crystal	space group	method	net spin moment [μB/atom]	lab value
Sn5GaMn6Sc	P-6m2	DFT (PBE)	1.0	-
Heusler MnCo2Ga	Fm-3m	WC	1.0	saturation moment per atom = 1.01 μB (L21, spontaneous magnetisation at 4.2 or 5 K)